formula	space group	case	theory	result
La2CuSn6	Amm2	-	r2SCAN	atomic volume 27 A^3/atom
BiTiHf	Pnma	neutral Bi vacancy, calculated in a cell of 24 atoms	HSE06	density of states within about 0.4 eV of the Fermi energy 0.583 states/eV per atom